Calculated properties

- Sr-substituted polar orthorhombic Hf₀.₅Zr₀.₅O₂ with Sr on 3.12% of cation sites and 1.56% of the O sites vacant to compensate it, biaxially strained (-1%) (001) film, one Zr₁₆Hf₁₅SrO₆₃ special quasi-random supercell, monodomain state, direction 1 the long axis and direction 3 the polar axis, with P measured from fluorite: LDA (remark: not checked against measurements) elastic stiffness coefficient c11 (Voigt notation) 423 GPa, elastic stiffness coefficient c22 (Voigt notation) 383 GPa, elastic stiffness coefficient c33 (Voigt notation) 388 GPa, elastic stiffness coefficient c23 (Voigt notation) 136 GPa, elastic stiffness coefficient c13 (Voigt notation) 142 GPa, elastic stiffness coefficient c12 (Voigt notation) 183 GPa
- gas-phase dissociation AlMe(SH) → Al(SH) + CH3: PBE0-D3(BJ)//ωB97X-D3(BJ) (remark: not checked against measurements) bond strength (BDE, 0 K) 1.82 eV
- gas-phase reaction IrHCl2 → IrCl + HCl: PBE0-D3(BJ) (remark: not checked against measurements; the saddle lies below the separated products) enthalpy of activation at 298 K (one step) 145.5 kJ mol⁻¹, molar entropy of activation for one step at 298 K and 1 bar 7 J/(mol K)
- added In atom in a-Ta₂O₅, for q = +3, averaged over cells with only the lowest-energy site of each counted: r2SCAN (remark: a learned potential made the glass) QTAIM charge of In 2.03 e, net spin moment 0 μ_B
- the gas-phase dissociative electron attachment e⁻ + GaMe3(OH2) → GaMe2(OH2) + CH3⁻: B2GP-PLYP-D3(BJ)//ωB97X-D3(BJ) (remark: not checked against measurements) 0 K thermochemical threshold energy 3.31 eV
- bare GaAs (110) substrate, O atom (bonded to H and C) of intact adsorbed acetic acid, coverage = 0.74/nm2: PBEsol ΔSCF on r²SCAN+rVV10 geometries (remark: not checked against measurements; less sure, as electrons probably drifted into a level that the hole pulls down) ΔBE(O 1s) vs. O bonded to H and C in AcOH(g) -1.27 eV
- aqueous [Co(C3H4N2)(H2O)5]²⁺, octahedral, quartet, ligand bound by 1 ring N, protonated at ring N; ligand, in any protonation state: pyrazole: ωB97M-V/SMD//B3LYP-D4 with no outer waters intrinsic atomic orbital (IAO) charge of the Co atom 1.42 e, intrinsic atomic orbital charge on the pyrazole ligand 0.12 e, mean IAO partial charge on the H₂O ligands 0.09 e, max q_IAO(H) 0.435 e, Co spin population 2.79
- gas-phase ion-pair formation e⁻ + InMe(acac) → InMe⁺ + acac⁻ + e⁻, acac: acetylacetonato: PBE0-D3(BJ)//ωB97X-D3(BJ) (remark: not checked against measurements) 0 K thermochemical threshold energy 6.98 eV